Simulation summary

LaYNi4In2 in P-6m2 by HSE06 hybrid DFT => min. optical phonon freq. at Γ (imag. as negative) 64.69 cm^-1
tetra-auricupride (AuCu), ε_[110] = +2%, uniaxial by HSEsol (remark: doubtful: it relaxed to a cell whose proportions differ from the given one's by over 8%) => min. optical phonon freq. at Γ (imag. as negative) 136.5 cm^-1